Calculated properties

When a single Ru adatom on Cu(100) with 0.25 ML Mg substituted into the top layer is calculated with r²SCAN+rVV10 (remark: this method missed its lab check on metal adatoms; the adatom is metastable, as it's lower once it enters or rearranges the surface; the added element's arrangement is assumed), the adsorption energy from the free atom (negative if bound) is -3.907 eV. We ran RPBE on a single Cu adatom on W(110) with 0.25 ML Ru substituted into the top layer (remark: the same calculation in r2SCAN+rVV10 missed its lab check on metal adatoms; the added element's arrangement is assumed) and found that its adsorption energy from the free atom (negative if bound) is -3.040 eV. We ran r²SCAN+rVV10 on a single Cu adatom on Mo(110) with 0.25 ML Mn substituted into the top layer (remark: this method missed its lab check on metal adatoms; the added element's arrangement is assumed) and found that its adsorption energy from the free atom (negative if bound) is -3.684 eV. We ran r²SCAN+rVV10 on an isolated Mo adatom on 2 ML of pseudomorphic Cu on Ru(0001) (remark: this method missed its lab check on metal adatoms; a lower site may have been missed; the adatom is metastable, as it's lower once it enters or rearranges the surface; functionals disagree on its spin; the added element's arrangement is assumed) and found that its adsorption energy from the free atom (negative if bound) is -2.438 eV.